Calculated properties

compound & symmetry & system & method & result \\
\hline
1T-palladium diselenide & - & - & PBEsol+DMFT & largest lasting moment of a d shell in the paramagnet 0.032 μB; largest instantaneous moment of a d shell 0.960 μB; mass enhancement of the quasiparticles 1.036 \\
tetragonal Ru$_3$Ni$_2$Cu & P4mm & - & PBEsol+DMFT & largest lasting moment of a d shell in the paramagnet 0.265 μB; largest instantaneous moment of a d shell 1.591 μB; mass enhancement of the quasiparticles 1.430 \\
orthorhombic VRuCoPd & Pmmm & - & PBEsol+DMFT & largest lasting moment of a d shell in the paramagnet 0.532 μB; largest instantaneous moment of a d shell 1.876 μB; mass enhancement of the quasiparticles 1.599 \\
tetragonal Pd$_6$AuAg & P4/mmm & - & PBEsol+DMFT & largest lasting moment of a d shell in the paramagnet 0.107 μB; largest instantaneous moment of a d shell 0.698 μB; mass enhancement of the quasiparticles 1.196 \\
HfZr3Co4Fe4In4 & P-43m & - & PBEsol+DMFT & largest lasting moment of a d shell in the paramagnet 0.441 μB; largest instantaneous moment of a d shell 1.775 μB; mass enhancement of the quasiparticles 1.749 \\
orthorhombic ordered W$_{1.5}$Mo$_{0.5}$Si & Fmm2 & - & PBEsol+DMFT & largest lasting moment of a d shell in the paramagnet 0.085 μB; largest instantaneous moment of a d shell 1.744 μB; mass enhancement of the quasiparticles 1.033 \\
tetragonal V$_5$MnFe$_4$ & P4/mmm & - & PBEsol+DMFT & largest lasting moment of a d shell in the paramagnet 0.760 μB; largest instantaneous moment of a d shell 1.879 μB; mass enhancement of the quasiparticles 1.807 \\
Co2O & P-31m & - & PBEsol+DMFT & largest lasting moment of a d shell in the paramagnet 1.843 μB; largest instantaneous moment of a d shell 2.090 μB; mass enhancement of the quasiparticles 6.032 \\
rhombohedral Sc$_3$VIr$_4$ & R$\bar{3}$m & - & PBEsol+DMFT & largest lasting moment of a d shell in the paramagnet 1.766 μB; largest instantaneous moment of a d shell 2.374 μB; mass enhancement of the quasiparticles 2.354 \\
orthorhombic Au$_7$AgCoSn$_3$ & Imm2 & - & PBEsol+DMFT & largest lasting moment of a d shell in the paramagnet 1.505 μB; largest instantaneous moment of a d shell 1.796 μB; mass enhancement of the quasiparticles 3.747 \\
monoclinic Sn$_2$TiSe$_5$S & Cm & - & PBEsol+DMFT & largest lasting moment of a d shell in the paramagnet 0.000 μB; largest instantaneous moment of a d shell 1.422 μB \\
monoclinic NbAs$_2$ (niobium diarsenide) & C2/m & (001) biaxial strain, ε = +1.2% & PBEsol+DMFT & largest lasting moment of a d shell in the paramagnet 0.032 μB; largest instantaneous moment of a d shell 1.712 μB; mass enhancement of the quasiparticles 1.059 \\